- tetragonal AgGaSe2(101)/tetragonal CdSnP2(101): r²SCAN+rVV10 with HSE06 band edges (remark: this method missed its lab check) band offset VBM(AgGaSe2) − VBM(CdSnP2) -0.13 eV, band offset CBM(AgGaSe2) − CBM(CdSnP2) 0.06 eV
- Sb in place of As at the interface of TiN(001) on In0.5Ga0.5As(001), 1.44×10¹⁴ per cm²: HSE (remark: an idealized interface; the same calculation in r2SCAN failed its lab check on Si and Ge) E(solute at interface) − E(solute in bulk In0.5Ga0.5As) -0.37 eV